Simulation summary

Q: What does DFT (r2SCAN) give for Ga on Si's site in MoSi2 (I4/mmm)?
A: The QTAIM atomic charge q(Ga) is 0.13 e, the atomic magnetic moment of gallium is 0 μ_B, the defect relaxation volume is 2.4 Å^3, the d_min(Ga-Si) is 2.59 Å and the d_min(Ga-Mo) is 2.64 Å.